## O vacancy near the interface of SiO<sub>2</sub> on a Si<sub>0.75</sub>Ge<sub>0.25</sub>(001) layer strained to the Si lattice, 0.9 Å into the Si0.75Ge0.25 from interface 1, total charge 0, reaction: among the atoms of Si-Si + NH3, a step that breaks N-H and forms Si-H
HISS results
remark: one path at one site in one model; not checked against measurements
formation energy of the initial state from the neutral site and gas-phase NH<sub>3</sub>: -0.16 eV
final-state energy, E<sub>FS</sub>, with the bare neutral site and NH<sub>3</sub> in the gas phase as the energy zero: -0.71 eV